DFT results

Crystal, Space group, Case, Functional, Remark, Result
tetragonal ZnBeTe2, "P-4m2, tetragonal", -, DFT-r2SCAN, -, E_f -0.50 eV atom⁻¹
hexagonal Sc3Si5, "P-62m, hexagonal", -, DFT-r2SCAN, -, B0 102 GPa
trigonal Zr3Tc2Pd, "P-3m1, trigonal", -, DFT-r2SCAN, -, average volume per atom 17.9 A^3/atom
cubic Cd6PtO8, "Fm-3m, cubic", -, DFT-HSE06, -, theoretical direct gap Eg^dir 1.14 eV
tetragonal LaCu2Sb2, "P4/nmm, tetragonal", -, DFT-r2SCAN, -, B0 81 GPa
tetragonal Mg14CdZnO16, "P4/mmm, tetragonal", -, DFT-HSE06, -, theoretical energy gap including spin-orbit interaction 4.55 eV; ρ 4.18 g/cm³; energy above the convex hull of competing phases 38 meV atom⁻¹
orthorhombic YSc4Zr, "Amm2, orthorhombic", -, DFT-r2SCAN, -, ρ 3.86 g/cm³; energy above the convex hull of competing phases 47 meV atom⁻¹; atomization energy per atom 4.28 eV atom⁻¹; total density of states (TDOS) at EF 1.10 per eV per atom
Sr2AuBi, Fm-3m, -, DFT-HSE06, -, theoretical direct gap Eg^dir 0.67 eV
hexagonal ordered GaTe0.25Se0.75, "P6_3mc, hexagonal", -, "r2SCAN, of the electrons alone, at long wavelengths", -, birefringence 0.347; index of refraction (n) 2.721
(10-12)-oriented hexagonal BaSn3O4 surface, "P-62c, hexagonal", -, DFT-r2SCAN, -, surface formation energy 0.62 J/m2
trigonal K2TeO3, "P-3, trigonal", -, DFT-r2SCAN, -, net magnetization 0.00 Bohr magnetons per atom
tetragonal HoAsO4, "I4_1/amd, tetragonal", -, DFT-HSE06, 4f levels left out, theoretical direct gap Eg^dir 6.07 eV
(11-1)-oriented monoclinic Sc4ZrO surface, "C2/c, monoclinic", -, DFT-r2SCAN, -, work function Φ 3.16 eV
Ag2MgGeSe4, I-4, -, r2SCANh, -, high-frequency dielectric constant ε∞ 6.38; lowest optical phonon frequency at Γ 24 cm⁻¹; wavenumber of the highest vibrational mode at the Brillouin zone center with TO–LO splitting 305 cm⁻¹
Cu8In, P-31m, spin-orbit: if heavy, DFT-r2SCAN, -, "phonon-limited resistivity along the most conductive direction at 300 K 3.60 micro-ohm cm; resistivity anisotropy ρ_max/ρ_min 1.08; phonon-limited resistivity at 77 K from the Ziman formula (r2SCAN, including any spin-orbit correction) 0.65 micro-ohm cm; temperature coefficient of the phonon-limited resistivity at 300 K (r2SCAN, with any spin-orbit correction) 0.354 % per K; electron Drude lifetime τD at T = 300 K from r2SCAN, with spin–orbit correction if any 19.2 fs; r²SCAN intraband plasma frequency with spin-orbit coupling correction, if any 8.31 eV"
trigonal ZrTi2N2, "P-3m1, trigonal", -, DFT-r2SCAN, -, average volume per atom 12.4 A^3/atom
orthorhombic NiTi2O5, "Cmcm, orthorhombic", -, r2SCAN+U, -, theoretical energy band gap 2.52 eV
tetragonal Cd3InO4, "I-42m, tetragonal", -, DFT-r2SCAN, -, net magnetization 0.00 Bohr magnetons per atom
orthorhombic InGaAlSb3, "Imm2, orthorhombic", -, r2SCAN+rVV10, -, "lattice thermal conductivity κa at 300 K from r2SCAN BTE calculations 16.78 W m⁻¹ K⁻¹; κL along b at 300 K (r2SCAN, phonon BTE) 17.10 W m⁻¹ K⁻¹; lattice thermal conductivity along the c axis at 300 K (BTE, r2SCAN) 10.39 W m⁻¹ K⁻¹; r2SCAN BTE mean free path Λ50 at 50% thermal conductivity accumulation at 300 K 243.9 nm; r2SCAN-BTE orientationally averaged lattice thermal conductivity at 300 K in the isotopically pure limit 14.90 W m⁻¹ K⁻¹; four-phonon contribution to the total scattering rate of heat-carrying phonons at 300 K (BTE, r2SCAN) 18.2 %"
skippenite (Bi2TeSe2), -, -, perturbation theory (r2SCAN), -, electronic contribution to the dielectric constant as entered in AMSET 18.8
(10-10)-oriented trigonal In2Te surface, "P-3m1, trigonal", -, DFT-r2SCAN, -, surface formation energy 0.25 J/m2
MgZn2Te3, Imm2, -, r2SCAN+rVV10, -, ρ 4.99 g/cm³; energy above the convex hull of competing phases 15 meV atom⁻¹; atomization energy per atom 2.80 eV atom⁻¹
monoclinic Sr2Mg2Sb3, "C2/m, monoclinic", -, DFT-HSE06, -, theoretical energy band gap 0.78 eV
Ca2Ga2Br, P63/mmc, (0001) surface, r2SCAN+rVV10, -, work function Φ 3.25 eV